First-principles data

compound  symmetry  system  functional  result
KGdPdO3  C2/m  (100) face, 18.8 Å film  HSEsol  largest spin moment on one atom 6.926 μB
Zr2TiSi2  P4/mbm  -  HISS  density of states within about 0.2 eV of the Fermi level 0.587 states/eV per atom
delafossite ScAgO2  -  -  GGA-PBEsol  volume 13.5 Å³ per atom
Ti2TaNb8  C2/m  (100) face, 11.6 Å film  r²SCAN  density of states within about 0.2 eV of the Fermi level 1.354 states/eV per atom
BiSbSSe2  Pm  -  rVV10  volume 28.1 Å³ per atom
TaNbMoWSe8  Pm  -  rev-vdW-DF2  formation energy -0.72 eV per atom
KErTe2  R-3m  (11-20) face, 4.4 Å film  BEEF-vdW  theoretical band gap 0.22 eV
ZnS  Cm  Co substituting for Zn (site 2 of 5), 1 in 15  HSE  lattice constant a 6.638 Å; lattice constant b 3.833 Å; lattice constant c 15.84 Å; mean distance from the doped site to its 4 nearest neighbours 2.335 Å; change in volume per atom -0.133 %